[r²SCAN] lanthanum iridium gallium silicide (LaIr2GaSi) [P4/nmm]: bulk modulus = 163 GPa